First-principles data

We ran detailed balance with unit sticking on rev-vdW-DF2 on CH2NH/CoSi(100) with mixed Co/Si termination (remark: this method missed its lab check on binding energies) and found that its log10 of the desorption rate constant in s⁻¹ (200 °C) is -2.3, its log10 of the desorption rate constant in s⁻¹ (300 °C) is 1.2 and its log10 of the desorption rate constant in s⁻¹ (400 °C) is 3.6.
We ran detailed balance with unit sticking on optB88-vdW//rev-vdW-DF2 on W(110) with adsorbed AlH2Cl (remark: the same calculation in rev-vdW-DF2 missed its lab check on binding energies; some starts fell apart, so it may be short-lived) and found that its log10 of the desorption rate constant in s⁻¹ (200 °C) is -17.3, its log10 of the desorption rate constant in s⁻¹ (300 °C) is -11.4 and its log10 of the desorption rate constant in s⁻¹ (400 °C) is -7.3.
We ran detailed balance with unit sticking on RPBE//rev-vdW-DF2 on Al(N(CH3)2)2Cp adsorbed on Al-terminated Al3Ta(110) (remark: the same calculation in rev-vdW-DF2 missed its lab check on binding energies) and found that its log10 of the desorption rate constant in s⁻¹ (200 °C) is 11.1, its log10 of the desorption rate constant in s⁻¹ (300 °C) is 12.8 and its log10 of the desorption rate constant in s⁻¹ (400 °C) is 14.0.
We ran detailed balance with unit sticking on optB88-vdW//rev-vdW-DF2 on MoOI4 adsorbed on Si-terminated Mo3Si(110) (remark: the same calculation in rev-vdW-DF2 missed its lab check on binding energies) and found that its log10 of the desorption rate constant in s⁻¹ (200 °C) is -25.6, its log10 of the desorption rate constant in s⁻¹ (300 °C) is -17.9 and its log10 of the desorption rate constant in s⁻¹ (400 °C) is -12.5.
When CH3CH2CH2CH3 adsorbed on Al/Ni-terminated NiAl(110) is calculated with detailed balance with unit sticking on r²SCAN+rVV10//rev-vdW-DF2 (remark: the same calculation in rev-vdW-DF2 missed its lab check on binding energies), the log10 of the desorption rate constant in s⁻¹ (200 °C) is 11.9, the log10 of the desorption rate constant in s⁻¹ (300 °C) is 12.5 and the log10 of the desorption rate constant in s⁻¹ (400 °C) is 12.8.
When Rh(211) with adsorbed CH3OH is calculated with detailed balance with unit sticking on rev-vdW-DF2 (remark: this method missed its lab check on binding energies), the log10 of the desorption rate constant in s⁻¹ (200 °C) is 7.8, the log10 of the desorption rate constant in s⁻¹ (300 °C) is 9.1 and the log10 of the desorption rate constant in s⁻¹ (400 °C) is 10.0.
We ran detailed balance with unit sticking on rev-vdW-DF2 on SiHBr3(ads) on TiSi2(021) (C49 structure, Si termination, a < c < b) (remark: this method missed its lab check on binding energies) and found that its log10 of the desorption rate constant in s⁻¹ (200 °C) is 12.9, its log10 of the desorption rate constant in s⁻¹ (300 °C) is 13.5 and its log10 of the desorption rate constant in s⁻¹ (400 °C) is 13.9.
When CH2NH adsorbed on Si-terminated MnP-type RhSi(011) (axes b < a < c) is calculated with detailed balance with unit sticking on r²SCAN+rVV10//rev-vdW-DF2 (remark: the same calculation in rev-vdW-DF2 missed its lab check on binding energies), the log10 of the desorption rate constant in s⁻¹ (200 °C) is 0.8, the log10 of the desorption rate constant in s⁻¹ (300 °C) is 3.7 and the log10 of the desorption rate constant in s⁻¹ (400 °C) is 5.8.
When atomic F adsorbed on N-terminated ε-TaN(10-11) is calculated with detailed balance with unit sticking on optB88-vdW//rev-vdW-DF2 (remark: the same calculation in rev-vdW-DF2 missed its lab check on binding energies), the log10 of the desorption rate constant in s⁻¹ (200 °C) is -51.9, the log10 of the desorption rate constant in s⁻¹ (300 °C) is -40.3 and the log10 of the desorption rate constant in s⁻¹ (400 °C) is -32.2.
When CH3NCCH2 adsorbed on the Si-terminated NiSi2(111) surface is calculated with detailed balance with unit sticking on optB88-vdW//rev-vdW-DF2 (remark: the same calculation in rev-vdW-DF2 missed its lab check on binding energies), the log10 of the desorption rate constant in s⁻¹ (200 °C) is -2.8, the log10 of the desorption rate constant in s⁻¹ (300 °C) is 0.9 and the log10 of the desorption rate constant in s⁻¹ (400 °C) is 3.6.
When Zn(C2H5)Cl adsorbed on Ir(111) is calculated with detailed balance with unit sticking on RPBE//rev-vdW-DF2 (remark: the same calculation in rev-vdW-DF2 missed its lab check on binding energies; a bond is so stretched that an adsorbate may be little more than its pieces; some starts fell apart, so it may be short-lived), the log10 of the desorption rate constant in s⁻¹ (200 °C) is 10.5, the log10 of the desorption rate constant in s⁻¹ (300 °C) is 11.4 and the log10 of the desorption rate constant in s⁻¹ (400 °C) is 12.0.
We ran detailed balance with unit sticking on optB88-vdW//rev-vdW-DF2 on surface-bound CH3OH on aluminum-terminated θ-CuAl2(001) (remark: the same calculation in rev-vdW-DF2 missed its lab check on binding energies) and found that its log10 of the desorption rate constant in s⁻¹ (200 °C) is 8.1, its log10 of the desorption rate constant in s⁻¹ (300 °C) is 9.5 and its log10 of the desorption rate constant in s⁻¹ (400 °C) is 10.4.